Calculated properties

hybrid DFT (HSE06) run on ScGeSb3Te7 (P3m1), Zn substituting for Sb (site 3 of 3), 1 in 9 (remark: doubtful) finished: total spin magnetic moment of the cell = 0.500 μ_B, largest single-site spin moment (m_max) = 0.106 μ_B
MACE-MPA-0 (machine-learned potential) run on BaPb3 (R-3m), (0001) surface, 14.2 Å film finished: specific surface energy = 0.31 J/m^2